DFT results

At the HSE06 on r²SCAN geometries level, an In atom (bonded to 6 O; 3.66 Å from the defect) at an O vacancy holding one H (charge -1; as H on metal; the missing O was bonded to 3 In and 1 Ga; nearest metals Ga at 1.9 Å, In at 2.6 Å, In at 2.7 Å, In at 3.1 Å and Ga at 3.2 Å) in low-density amorphous InGaZnO4 (5.53 g/cm³) (remark: such values missed their lab check, which had only other elements; a learned potential made the glass; metals trap two of the electrons, and in HSE06 such forms are almost never as stable as charge +1; includes a lasting rearrangement of the glass) shows a quadrupole coupling constant C_Q of ¹¹⁵In of 260 MHz. According to RPBE-D3//r²SCAN+rVV10, HBr adsorbate on a hydroxylated α-Al2O3(0001) surface with a bridging OH coverage of 15.3 per nm² (non-dissociative adsorption, θ = 0.73 nm⁻²) (remark: not checked against measurements; at best metastable, as a reacted form is lower in r2SCAN+rVV10) has a binding energy to the surface (negative if bound) of -0.38 eV.